First-principles data

crystal, symmetry, case, functional, remark, highest-frequency Γ mode without LO–TO splitting [cm⁻¹]
rhombohedral CuAuO2, R-3m, -, DFT-PBEsol, without LO-TO splitting, 636
CdLa3O, Pm-3m, +1% uniaxial strain along [110], DFT (r2SCAN), without LO-TO splitting, 338
monoclinic Sr2CaNi3Si6, C2/m, -, SevenNet-0 (machine-learned potential), without LO-TO splitting, 311
rhombohedral Rb3Al2GaBi3H3, R3, -, hybrid DFT (HSE06), without LO-TO splitting, 1604